DFT results

Q: What does DFT (PBEsol) give for VLiSi2O6 clinopyroxene(001) surface in C2/c (7.4 Å film)?
A: The DOS within ~0.2 eV of EF is 0.296 states/eV per atom, the spin polarisation in the vicinity of the Fermi level is 100 % and the maximum atom-resolved spin moment is 2.076 Bohr magnetons.